Within HSE06 ΔSCF on r2SCAN+rVV10 geometries, an S atom (in Cl2HMoOS; bonded to H and Mo; accepting an H bond from O) of the adsorbed product of the step O-MoOCl3* + H2S → O-MoOCl2(SH)* + HCl (earlier: MoOCl4 binds at O-H and loses Cl as HCl) on α-cristobalite SiO2(101) surface with 4.9 single silanol groups per nm² (adsorbed at a surface density of 0.61 × 10¹⁴ per cm²) (remark: its lab check passed, but had no case like this; the product may have lower forms) is found to have a S 2p3/2 binding energy (referenced to the vacuum level of the adsorbate-free surface, calibrated to one measured line) of 168.46 eV. Within PBEsol ΔSCF on r2SCAN+rVV10 geometries, an S atom (in F3S; bonded to 3 F, and to Ni of the surface) of reacted SF6 (split into F3S (on Ni) and 3 × F (on Si)) on bare NiSi(010), in the setting Pnma, whose b is the shortest axis (coverage 0.89 per nm²) (remark: its lab check passed, but had no case like this; the thin slab distorts; the surface is metastable, as it has a lower form; other products may be lower) is found to have a S 2p3/2 core-electron binding energy (CEBE) from EF on a scale anchored to one measured line of 167.35 eV. An S atom (bonded to 2 O, and to 2 Rh of the surface) of intact adsorbed SO2 on clean Rh(111) surface (adsorbed at a surface density of 1.01 × 10¹⁴ per cm²) was studied in RPBE ΔSCF on r2SCAN+rVV10 geometries, where its S 2p3/2 core-electron binding energy (CEBE) from EF on a scale anchored to one measured line equals 164.95 eV. An S atom (bonded to H and C, and to Ru of the surface; donating an H bond to O) of intact adsorbed HexSH on (2×2)-O_hcp/Ru(0001) at θ_O = 0.25 (adsorbed at a surface density of 0.99 × 10¹⁴ per cm²) was studied in PBEsol ΔSCF on r2SCAN+rVV10 geometries (remark: its lab check passed, but had no case like this), where its S 2p3/2 core-electron binding energy (CEBE) from EF on a scale anchored to one measured line equals 163.32 eV. Within RPBE ΔSCF on r2SCAN+rVV10 geometries, an S atom (in F4S; bonded to 4 F) of reacted SF6 (split into F4S (on Co) and 2 × F (on Co)) on clean Co(0001) surface (adsorbed at a surface density of 1.19 × 10¹⁴ per cm²) (remark: its lab check passed, but had no case like this; other products may be lower) is found to have a S 2p3/2 core-electron binding energy (CEBE) from EF on a scale anchored to one measured line of 167.95 eV. Within r2SCAN ΔSCF on r2SCAN+rVV10 geometries, an S atom (bonded to H and C, and to Ti of the surface) of intact adsorbed EtSH on hydroxylated anatase TiO2(001) at a terminal OH coverage of 4.7 nm⁻² (adsorbed at a surface density of 0.78 × 10¹⁴ per cm²) (remark: its lab check passed, but had no case like this; the real surface's full reconstruction is left out) is found to have a S 2p3/2 binding energy (referenced to the vacuum level of the adsorbate-free surface, calibrated to one measured line) of 168.96 eV. Within PBEsol ΔSCF on HSE06+D3(BJ) geometries, the mean line of the regular S atoms inside the monolayer MoS2 in a stack of h-BN on monolayer MoS2 (remark: one small model of the interface) is found to have a core-level S 2p3/2 binding energy (from the valence band maximum of monolayer MoS2, calibrated to one measured line) of 161.33 eV. An S atom (in CH3O3S; bonded to 3 O and C) of the adsorbed product of the step OH* + MeSO3H → O3SMe* + H2O on hydroxylated (0001) slab of hexagonal La2O3 (OH coverage: 10.0 nm⁻²) (adsorbed at a surface density of 0.83 × 10¹⁴ per cm²) was studied in r2SCAN ΔSCF on r2SCAN+rVV10 geometries (remark: its lab check passed, but had no case like this; one of several forms of this termination; the surface is metastable, as it has a lower form; the product may have lower forms; a little less sure, as it converged slowly), where its S 2p3/2 binding energy (referenced to the vacuum level of the adsorbate-free surface, calibrated to one measured line) equals 172.56 eV. Within PBEsol ΔSCF on r2SCAN+rVV10 geometries, an S atom (bonded to 2 C, and to Ni of the surface) of intact adsorbed thiophene on clean NiAl(110) slab (adsorbed at a surface density of 1.08 × 10¹⁴ per cm²) (remark: its lab check passed, but had no case like this) is found to have a S 2p3/2 core-electron binding energy (CEBE) from EF on a scale anchored to one measured line of 163.24 eV. Within PBEsol ΔSCF on HSE06+D3(BJ) geometries, the mean line of the regular S atoms inside the monolayer MoS2 in a stack of amorphous HfO2 film on a monolayer of MoS2 (remark: one small model of the interface) is found to have a core-level S 2p3/2 binding energy (from the valence band maximum of monolayer MoS2, calibrated to one measured line) of 161.27 eV. An S atom (bonded to 4 Mo of the surface) of reacted SF6 (split into S (on Mo) and 6 × F (on Mo)) on clean Mo(110) surface (adsorbed at a surface density of 0.89 × 10¹⁴ per cm²) was studied in RPBE ΔSCF on r2SCAN+rVV10 geometries (remark: its lab check passed, but had no case like this; other products may be lower), where its S 2p3/2 core-electron binding energy (CEBE) from EF on a scale anchored to one measured line equals 161.63 eV. Within r2SCAN ΔSCF on r2SCAN+rVV10 geometries, an S atom (in F4S, which has no bond to the surface; bonded to 4 F) of reacted SF6 (split into F4S (with no bond to the surface) and 2 × F (on Si)) on Si(100)-(2×1) with every dimer capped by one OH and one H, the OH groups aligned on one side of the row (adsorbed at a surface density of 0.85 × 10¹⁴ per cm²) (remark: its lab check passed, but had no case like this; other products may be lower; less sure, as electrons probably drifted into a level that the hole pulls down; a charge-transfer final state, so the main line may lie higher) is found to have a S 2p3/2 binding energy (referenced to the vacuum level of the adsorbate-free surface, calibrated to one measured line) of 173.66 eV. An S atom (bonded to 3 O and C) of intact adsorbed MeSO3H on clean Cu(111) surface (adsorbed at a surface density of 1.14 × 10¹⁴ per cm²) was studied in PBEsol ΔSCF on r2SCAN+rVV10 geometries (remark: its lab check passed, but had no case like this), where its S 2p3/2 core-electron binding energy (CEBE) from EF on a scale anchored to one measured line equals 168.14 eV. Within HSE06 ΔSCF on r2SCAN+rVV10 geometries, an S atom (bonded to 2 H, and to Hf of the surface) of intact adsorbed H2S on OH-terminated amorphous HfO2 (6.7 OH nm⁻²) (adsorbed at a surface density of 0.84 × 10¹⁴ per cm²) (remark: its lab check passed, but had no case like this; one small patch, and a learned potential made the glass) is found to have a S 2p3/2 binding energy (referenced to the vacuum level of the adsorbate-free surface, calibrated to one measured line) of 168.86 eV. Within RPBE ΔSCF on r2SCAN+rVV10 geometries, an S atom (bonded to 2 H, and to Ti of the surface) of intact adsorbed H2S on clean TiN(100) slab (adsorbed at a surface density of 0.86 × 10¹⁴ per cm²) (remark: its lab check passed, but had no case like this) is found to have a S 2p3/2 core-electron binding energy (CEBE) from EF on a scale anchored to one measured line of 164.52 eV. Within HSE06 ΔSCF on r2SCAN+rVV10 geometries, an S atom (in C2H5S; bonded to C, and to 2 Zr of the surface) of the adsorbed product of the step OH* + EtSH → SEt* + H2O on OH-terminated m-ZrO2(-111) (4.5 bridging OH nm⁻²) (adsorbed at a surface density of 0.75 × 10¹⁴ per cm²) (remark: its lab check passed, but had no case like this; the product may have lower forms) is found to have a S 2p3/2 binding energy (referenced to the vacuum level of the adsorbate-free surface, calibrated to one measured line) of 166.07 eV. Within r2SCAN ΔSCF on r2SCAN+rVV10 geometries, an S atom (in C4H9S; bonded to C, and to 3 W of the surface) of reacted BuSH (split into C4H9S (on W) and H (on W)) on clean W(110) surface (adsorbed at a surface density of 0.88 × 10¹⁴ per cm²) (remark: its lab check passed, but had no case like this; other products may be lower) is found to have a S 2p3/2 core-electron binding energy (CEBE) from EF on a scale anchored to one measured line of 162.96 eV. Within r2SCAN ΔSCF on r2SCAN+rVV10 geometries, an S atom (in CH3O3S; bonded to 3 O and C) of reacted MeSO3H (split into CH3O3S (on Al) and H (on O)) on amorphous Al2O3 with 7.2 OH per nm² (coverage 0.90 per nm²) (remark: its lab check passed, but had no case like this; one small patch, and a learned potential made the glass; the surface is metastable, as it has a lower form; other products may be lower) is found to have a S 2p3/2 binding energy (referenced to the vacuum level of the adsorbate-free surface, calibrated to one measured line) of 173.98 eV. An S atom (in SH; bonded to H, and to Si and Ti of the surface) of reacted H2S (split into SH (on Si and Ti) and H (on Si and Ti)) on clean C54-TiSi2(001) (adsorbed at a surface density of 0.64 × 10¹⁴ per cm²) was studied in PBEsol ΔSCF on r2SCAN+rVV10 geometries (remark: its lab check passed, but had no case like this; the thin slab distorts; the surface is metastable, as it has a lower form; other products may be lower), where its S 2p3/2 core-electron binding energy (CEBE) from EF on a scale anchored to one measured line equals 162.55 eV. Within RPBE ΔSCF on r2SCAN+rVV10 geometries, an S atom (bonded to 3 Ir of the surface) of reacted COS (split into CO (on Ir) and S (on Ir)) on clean Ir(111) surface (adsorbed at a surface density of 0.98 × 10¹⁴ per cm²) (remark: its lab check passed, but had no case like this; other products may be lower) is found to have a S 2p3/2 core-electron binding energy (CEBE) from EF on a scale anchored to one measured line of 162.07 eV.